Compound, Space group, System, Functional, Result
Li2CdIn, "Fm-3m, no. 225", -, PBEsol, density 5.610 g/cm³; mean distance to the nearest neighbour 2.851 Å; lattice constant a 6.585 Å; mean distance from the In site to its 8 nearest neighbours 2.851 Å
CrPt2In, "P4/mmm, no. 123", -, v2-sregTM, magnetic moment 0.00 μB/atom
LaCo2B2, "I4/mmm, no. 139", -, PET-OMat-S (machine-learned potential), volume 13.2 Å³/atom
MgGeAs2, "I-42d, no. 122", "(100)-plane biaxial strain: +2.4%, cell clamped out of plane", HSE06, "calculated smallest direct gap 1.247 eV; hole mass (harmonic mean over directions) 0.189 m_e; energy relative to the unstrained cell 10.95 meV/atom; mean in-plane stress, positive in tension 2.901 GPa"